{"compound": "Zn₃STe₂", "space_group": "I-4m2", "method": "PBE", "electron effective mass m* [m₀]": 0.10}
{"compound": "Ca₄SO₃", "space_group": "Pm-3m", "method": "PBE", "electron effective mass m* [m₀]": 0.50}
{"compound": "CdCS₃", "space_group": "R-3c", "method": "PBE", "electron effective mass m* [m₀]": 0.51}
{"compound": "cubic BAs", "space_group": "F-43m", "system": "at 6 GPa", "method": "GFN1-xTB (tight binding)", "electron effective mass m* [m₀]": 0.34}
{"compound": "ScYN₂", "space_group": "P4/nmm", "method": "LAK", "remark": "doubtful", "electron effective mass m* [m₀]": 0.26}
{"compound": "YAlN₂", "space_group": "P3m1", "method": "PBE", "electron effective mass m* [m₀]": 0.25}
{"compound": "NaNbS₂", "space_group": "P6₃/mmc", "system": "-1.5% uniaxial strain along [0001], other dimensions held", "method": "PBEsol", "electron effective mass m* [m₀]": 0.55}
{"compound": "zinc blende gallium(III) phosphide", "observed": "electron mass 0.35 m_e (zincblende, X minimum)", "method": "RPBE+D3", "remark": "doubtful", "electron effective mass m* [m₀]": 0.11}
{"compound": "wurtzite beryllia", "system": "at 3 GPa", "method": "TASK", "electron effective mass m* [m₀]": 0.61}
{"compound": "InScN₂", "space_group": "P3m1", "method": "r2SCAN", "electron effective mass m* [m₀]": 0.22}
{"compound": "HgMg₂S₃", "space_group": "P3m1", "method": "PBEsol", "electron effective mass m* [m₀]": 0.15}
{"compound": "cubic lead difluoride", "method": "PBE", "electron effective mass m* [m₀]": 0.69}
{"compound": "ScGaN₂", "space_group": "R-3m", "method": "PBE", "electron effective mass m* [m₀]": 0.50}
{"compound": "zinc blende silicon carbide", "system": "at 3 GPa", "observed": "SiC (zincblende, F-43m) at ambient pressure: electron mass 0.31 m_e", "method": "PBE", "electron effective mass m* [m₀]": 0.29}
{"compound": "YScIn₂N₄", "space_group": "R3m", "method": "vdW-DF-cx", "electron effective mass m* [m₀]": 0.35}
{"compound": "zinc blende indium(III) phosphide", "observed": "electron mass 0.08 m_e (zincblende, 298 K)", "method": "vdW-DF-C09", "electron effective mass m* [m₀]": 0.04}
{"compound": "SnZnS₂", "space_group": "P-4m2", "method": "SCAN", "remark": "doubtful: the gap is so narrow that the bands may be inverted", "electron effective mass m* [m₀]": 0.35}
{"compound": "LiScS₂", "space_group": "R-3m", "system": "at 4 GPa", "method": "PBEsol", "electron effective mass m* [m₀]": 0.47}
{"compound": "MgZnSe₂", "space_group": "P3m1", "system": "-1.5% biaxial strain in the (0001) plane", "method": "LDA", "electron effective mass m* [m₀]": 0.13}
{"compound": "AlBN₂", "space_group": "P-4m2", "method": "PBE", "electron effective mass m* [m₀]": 0.43}
{"compound": "half-Heusler TaFeSb", "method": "TPSS", "electron effective mass m* [m₀]": 0.34}
{"compound": "potassium lanthanum sulfide", "space_group": "R-3m", "system": "at 4.5 GPa", "method": "TPSS", "electron effective mass m* [m₀]": 0.57}
{"compound": "CsAu3Se2", "space_group": "P-3m1", "method": "r2SCAN", "electron effective mass m* [m₀]": 0.36}
{"compound": "B4 zinc(II) oxide", "observed": "electron mass 0.27 m_e (wurtzite)", "method": "GLLB-SC", "electron effective mass m* [m₀]": 0.24}
{"compound": "zinc blende ZnS", "observed": "electron mass 0.3 m_e (zincblende, 298 K)", "method": "PBE", "electron effective mass m* [m₀]": 0.17}
{"compound": "zinc blende cadmium telluride", "space_group": "F-43m", "system": "-0.5% biaxial strain in the (001) plane", "observed": "unstrained CdTe (F-43m): electron mass 0.1 m_e (298 K)", "method": "PBE+SOC", "electron effective mass m* [m₀]": 0.05}
{"compound": "ZrSiC2", "space_group": "R3m", "method": "r2SCAN", "electron effective mass m* [m₀]": 0.52}
{"compound": "Sr₂ZnP₂", "space_group": "I4/mmm", "method": "r2SCAN", "electron effective mass m* [m₀]": 0.46}
{"compound": "Na8SO3", "space_group": "Pm-3m", "method": "PBEsol", "electron effective mass m* [m₀]": 0.31}
{"compound": "GaBP₂", "space_group": "P3m1", "method": "LDA", "remark": "doubtful: the gap is so narrow that the bands may be inverted", "electron effective mass m* [m₀]": 0.32}
{"compound": "B2NP", "space_group": "P-4m2", "method": "PBEsol", "remark": "doubtful: the gap is so narrow that the bands may be inverted", "electron effective mass m* [m₀]": 0.23}
{"compound": "half-Heusler TiNiSi", "system": "-1.2% uniaxial strain along [001]", "method": "LDA", "remark": "doubtful", "electron effective mass m* [m₀]": 0.90}